Calculated properties

Crystal & Case & Method & Remark & Result \\
\hline
reaction Rh(EtCp)(cod)* → Rh(EtCp)* + cod* on Rh(211) precovered with 11.2 H per nm² & 1.78 nm² cell, cod: 1,5-cyclooctadiene & harmonic transition-state theory on rev-vdW-DF2 & this method missed its lab check on clean surfaces' barriers; an adsorbate's ring lies on the surface, and has nearly left its metal; the barrier may be too high, as the path starts above the reactants' lowest state; a lower path, on which other bonds change too, may exist; DFT didn't follow the whole path; may be too fast, as any rise to the separated fragments isn't counted & log10 k_fwd (s⁻¹) at 200 °C -2.3; log10 k_fwd (s⁻¹) at 300 °C 0.4; log10 k_fwd (s⁻¹) at 400 °C 2.3 \\
reaction Si3H8* → SiH3SiHSiH3* + H* on Si-terminated tetragonal MoSi2(112) precovered with 3.6 (Cp) per nm² & A = 1.65 nm² & harmonic transition-state theory on r2SCAN+rVV10//rev-vdW-DF2 & the same calculation in rev-vdW-DF2 missed its lab check on clean surfaces' barriers; the barrier may be too high, as the path starts above the reactants' lowest state; the layer rearranges into a higher form than its reference, and a lower one may exist; the search may have missed a lower arrangement of the layer & log10 k_fwd (s⁻¹) at 200 °C -1.9; log10 k_fwd (s⁻¹) at 300 °C 0.4; log10 k_fwd (s⁻¹) at 400 °C 2.0; log10 of the reactive uptake coefficient at 300 °C, excluding site blocking by the layer -13.2 \\
the reaction (EtCp)* → cyclo[C(CH2CH2)CHCHCHCH]* + H* on Ir(100) & - & harmonic transition-state theory on RPBE//rev-vdW-DF2 & - & log10 k_fwd (s⁻¹) at 200 °C 5.0; log10 k_fwd (s⁻¹) at 300 °C 6.2; log10 k_fwd (s⁻¹) at 400 °C 7.0; log10(k_rev/s⁻¹) at 300 °C, per site at unit coverages 5.3 \\
cleavage of CNH* into CN* + H* on a D0₂₃ ZrAl₃(110) slab terminated by Al & - & harmonic transition-state theory on rev-vdW-DF2 & this method missed its lab check on barriers & log10 k_fwd (s⁻¹) at 200 °C 5.3; log10 k_fwd (s⁻¹) at 300 °C 6.8; log10 k_fwd (s⁻¹) at 400 °C 7.9; log10(k_rev/s⁻¹) at 300 °C, per site at unit coverages 2.1 \\
Co(CO)₄* → Co(CO)₃* + CO* on H-precovered (12.8 nm⁻²) Co/Si-terminated CoSi(100) & A = 1.17 nm² & harmonic transition-state theory on RPBE//rev-vdW-DF2 & the layer rearranges into a higher form than its reference, and a lower one may exist; it may split as it lands; may be too fast, as any rise to the separated fragments isn't counted; further bonds break past the saddle; the reactant is unbound in this method, so this means little & log10 k_fwd (s⁻¹) at 200 °C 9.4; log10 k_fwd (s⁻¹) at 300 °C 10.2; log10 k_fwd (s⁻¹) at 400 °C 10.7 \\
decomposition of surface-bound COOH to surface-bound CO₂ and H on Ru(101̄5) with 8.9 coadsorbed CO per nm² & A = 1.35 nm² & harmonic transition-state theory on RPBE//rev-vdW-DF2 & the layer rearranges into a higher form than its reference, and a lower one may exist; the search may have missed a lower arrangement of the layer & log10 k_fwd (s⁻¹) at 200 °C -2.6; log10 k_fwd (s⁻¹) at 300 °C 0.1; log10 k_fwd (s⁻¹) at 400 °C 2.0; log10(k_rev/s⁻¹) at 300 °C, per site at unit coverages 1.0 \\
reaction Al(CH3CH(CH2)CH3)* → Al* + CH3CH(CH2)CH3* on Al/Cu-terminated η2-CuAl(001) (axes b < c < a) & - & harmonic transition-state theory on r2SCAN+rVV10//rev-vdW-DF2 & the same calculation in rev-vdW-DF2 missed its lab check on barriers; the barrier may be too low, as DFT didn't follow the whole path & log10 k_fwd (s⁻¹) at 200 °C 8.4; log10 k_fwd (s⁻¹) at 300 °C 9.1; log10 k_fwd (s⁻¹) at 400 °C 9.6; log10(k_rev/s⁻¹) at 300 °C, per site at unit coverages 7.6 \\
reaction MoCp2* + O* → Mo(Cp)* + cyclo[CH(O)CHCHCHCH]* on Mo(111) & - & harmonic transition-state theory on rev-vdW-DF2 & this method missed its lab check on barriers; an adsorbate's ring lies on the surface, and has nearly left its metal; only an estimate, as no saddle converged & lg(kf/s⁻¹) at 200 °C, site-normalised, unit coverages -10.0; lg(kf/s⁻¹) at 300 °C, site-normalised, unit coverages -6.0; lg(kf/s⁻¹) at 400 °C, site-normalised, unit coverages -3.2 \\
the reaction AlH2(EtCp)* → AlH(EtCp)* + H* on Al-terminated NiAl(100) & - & harmonic transition-state theory on r2SCAN+rVV10//rev-vdW-DF2 & the same calculation in rev-vdW-DF2 missed its lab check on barriers; an adsorbate's ring lies on the surface, and has nearly left its metal & log10 k_fwd (s⁻¹) at 200 °C 6.2; log10 k_fwd (s⁻¹) at 300 °C 7.5; log10 k_fwd (s⁻¹) at 400 °C 8.4; log10(k_rev/s⁻¹) at 300 °C, per site at unit coverages 6.9 \\
the reaction HN(CH3)2* → N(CH3)2* + H* on Sc/Si-terminated ScSi(010) (axes c < a < b) & - & harmonic transition-state theory on optB88-vdW//rev-vdW-DF2 & the same calculation in rev-vdW-DF2 missed its lab check on barriers & log10 k_fwd (s⁻¹) at 200 °C 4.7; log10 k_fwd (s⁻¹) at 300 °C 6.1; log10 k_fwd (s⁻¹) at 400 °C 7.0; log10(k_rev/s⁻¹) at 300 °C, per site at unit coverages 0.7; common logarithm of the reaction probability per molecule striking the surface from the gas at 300 °C -0.3 \\
F-transfer step from adsorbed SiF(CH₃)₃ to the Pt(111) surface, SiF(CH₃)₃* → Si(CH₃)₃* + F* & - & harmonic transition-state theory on optB88-vdW//rev-vdW-DF2 & the same calculation in rev-vdW-DF2 missed its lab check on barriers & log10 k_fwd (s⁻¹) at 200 °C -3.1; log10 k_fwd (s⁻¹) at 300 °C -0.5; log10 k_fwd (s⁻¹) at 400 °C 1.4; log10(k_rev/s⁻¹) at 300 °C, per site at unit coverages 9.8; common logarithm of the reaction probability per molecule striking the surface from the gas at 300 °C -10.8 \\
Si₂Cl₆* → SiCl₂SiCl₃* + Cl* on NiSi(111), Ni/Si termination, 1.9 OCH(CH3)CH2NMe2 per nm² precoverage & 1.54 nm² cell, dmap: 1-dimethylamino-2-propoxide & harmonic transition-state theory on r2SCAN+rVV10//rev-vdW-DF2 & the same calculation in rev-vdW-DF2 missed its lab check on clean surfaces' barriers; the layer has a lower arrangement that the search missed; the saddle is mainly another motion than the bond's breaking; may be too fast, as any rise to the separated fragments isn't counted & log10 k_fwd (s⁻¹) at 200 °C 6.5; log10 k_fwd (s⁻¹) at 300 °C 7.4; log10 k_fwd (s⁻¹) at 400 °C 8.1; log10 of the reactive uptake coefficient at 300 °C, excluding site blocking by the layer -5.0 \\
elementary step H₂O(ads) + Cl(ads) → HCl(ads) + OH(ads) on the Al-terminated (101̄1) surface of Ni₂Al₃ & - & harmonic transition-state theory on optB88-vdW//rev-vdW-DF2 & the same calculation in rev-vdW-DF2 missed its lab check on barriers; a lower minimum lies just before the saddle & lg(kf/s⁻¹) at 200 °C, site-normalised, unit coverages 6.5; lg(kf/s⁻¹) at 300 °C, site-normalised, unit coverages 7.7; lg(kf/s⁻¹) at 400 °C, site-normalised, unit coverages 8.5 \\
the reaction Si2Cl6* → SiCl2SiCl3* + Cl* on Si-terminated NbSi2(10-12) precovered with 13.7 F per nm² & 1.53 nm² cell & harmonic transition-state theory on r2SCAN+rVV10//rev-vdW-DF2 & the same calculation in rev-vdW-DF2 missed its lab check on clean surfaces' barriers; the surface itself rearranges; may include a further rebuilding of the surface; may be too fast, as any rise to the separated fragments isn't counted & log10 k_fwd (s⁻¹) at 200 °C -12.0; log10 k_fwd (s⁻¹) at 300 °C -7.8; log10 k_fwd (s⁻¹) at 400 °C -4.9; log10 of the reactive uptake coefficient at 300 °C, excluding site blocking by the layer -20.1 \\
the reaction Cu(acac)2* → Cu(acac)* + acac* on Al-terminated θ-CuAl2(001) precovered with 2.7 CH3CH(CH2)CH3 per nm² & 1.83 nm² cell, acac: acetylacetonate & harmonic transition-state theory on optB88-vdW//rev-vdW-DF2 & the same calculation in rev-vdW-DF2 missed its lab check on clean surfaces' barriers; the surface itself rearranges; the layer rearranges into a higher form than its reference, and a lower one may exist; it may split as it lands; the search may have missed a lower arrangement of the layer; may be too fast, as any rise to the separated fragments isn't counted & log10 k_fwd (s⁻¹) at 200 °C 9.3; log10 k_fwd (s⁻¹) at 300 °C 9.9; log10 k_fwd (s⁻¹) at 400 °C 10.3 \\
scission of chemisorbed Ru(C₆H₆) into adsorbed Ru and adsorbed C₆H₆ on Al/Ru-terminated RuAl(110) & - & harmonic transition-state theory on RPBE//rev-vdW-DF2 & - & log10 k_fwd (s⁻¹) at 200 °C -5.0; log10 k_fwd (s⁻¹) at 300 °C -2.1; log10 k_fwd (s⁻¹) at 400 °C 0.0; log10(k_rev/s⁻¹) at 300 °C, per site at unit coverages 8.0 \\